We ran SevenNet-0 (machine-learned potential) on GeS4Sc6Sn (space group C2/m) (under uniaxial strain of -2% in the [010] direction) and found that its mean atomic volume is 20 Å3/atom.
We ran SevenNet-0 (machine-learned potential) on Cl3CsGa (space group Pm-3m) (initialized in Pm-3m symmetry) and found that its B0 is 27 GPa.
We ran r2SCAN+rVV10 on HfSnSe4 (space group P-3m1) (+1% biaxial strain in the (0001) plane) and found that its strain energy is 2.262 meV/atom and its mean in-plane stress σ∥ (positive = tensile) is 1.387 GPa.
We ran vdW-DF2 on Ag3Cl5 (space group C2/m) and found that its density of electronic states g(E) within roughly 0.2 eV on either side of the Fermi level is 0.408 states/eV per atom.
When Y2Ge3Si2 (space group C2/m) is calculated with PBEsol, the lowest Γ-point phonon frequency excluding acoustic modes (imaginary reported as negative) is 86.41 cm-1.
We ran BLYP on BiHfO6Sr2 (space group P21/c) (remark: doubtful: it includes the strain energy of another functional's geometry) and found that its formation energy from the elements is -2.6 eV/atom.
When LuScSi (space group I4/mmm) ((001) plane strained biaxially by -1%) is calculated with r2SCAN, the mean atomic volume is 21 Å3/atom.
When AlV3 (space group Cmcm) is calculated with PET-OMAD-S (machine-learned potential), the formation energy from the elements is -0.1 eV/atom.